{"compound": "ordered Sn0.5Ge0.5S0.25Se0.75", "space_group": "No. 6", "system": "+3% biaxial strain in the (001) plane", "method": "r²SCAN+rVV10", "volume [Å³ per atom]": 25.8}
{"compound": "PtPdNi2Si4", "space_group": "Pm", "system": "+2.4% biaxial strain in the (100) plane, other dimensions held", "method": "DFT (PBEsol)", "computed band gap [eV]": 0.00}
{"compound": "CaCdGeP2", "space_group": "No. 186", "system": "-2% uniaxial strain along [11-20]", "method": "SevenNet-l3i5 (machine-learned potential)", "lowest optical phonon at the zone centre (negative if imaginary) [cm⁻¹]": 21.58}
{"compound": "ordered Zn0.5Cd0.5Ga0.5Al1.5O4", "space_group": "No. 160", "method": "DFT (PBEsol)", "remark": "without LO-TO splitting", "highest zone-center phonon frequency [cm⁻¹]": 789}
{"compound": "ordered CdS0.5Te0.5", "space_group": "No. 123", "method": "DFT (PBE)", "density of states within about 0.2 eV of the Fermi level [states/eV per atom]": 0.222, "mean Fermi velocity [10⁵ m/s]": 4.951}
{"compound": "Bi2TiAlO6", "space_group": "No. 123", "method": "MACE-MPA-0 (machine-learned potential)", "volume [Å³ per atom]": 11.8}
{"compound": "GaPt7", "space_group": "No. 225", "method": "DFT (PBE)", "remark": "doubtful: it includes the strain energy of another functional's geometry", "formation energy [eV per atom]": -0.19}
{"compound": "Al3B5N8", "space_group": "No. 156", "method": "r²SCAN+D4", "density of states within about 0.4 eV of the Fermi level [states/eV per atom]": 0.163}
{"compound": "ordered Hf0.5Zr0.5Se0.75S1.25", "system": "2D form", "method": "DFT (PBE)", "electron affinity [eV]": 5.21}
{"compound": "SnCuO2", "space_group": "No. 6", "method": "PBE+U+D3", "computed band gap [eV]": 0.00}
{"compound": "Ba2TiRuO6", "space_group": "P4/mmm", "system": "-1.5% biaxial strain in the (001) plane", "method": "DFT (PBE)", "remark": "doubtful", "largest spin moment on one atom [μB]": 0.033}
{"compound": "Nb4C3Hf", "space_group": "P63/mmc", "system": "-1.5% biaxial strain in the (0001) plane", "method": "DFT (PBEsol)", "volume [Å³ per atom]": 13.1}